First-principles data

bilayer of HfSSe (S-Hf-Se from the bottom) on HfSSe (Se-Hf-S from the bottom) in AcB BcA stacking, stacking listed bottom to top, anions in uppercase | optB86b-vdW (remark: not checked against measurements; sensitive to the choice of valence shells) | energy relative to AcB CaB stacking: 61.41 meV per unit cell | interlayer spacing between the facing atomic planes: 3.496 Å